DFT results

Compound & Space group & Theory & Magnetic ions' share of the states at the poorer edge of the gap by DMFT, taken as 0 if there is no gap or a wide band sets it [%] \\
\hline
Fe2Co2Al & R-3m & r²SCAN+DMFT at 600 K with a fixed double counting & 0.00 \\
Fe₃Ni₃Pt₂ & Pmmm & r²SCAN+DMFT at 600 K with a fixed double counting & 0.00 \\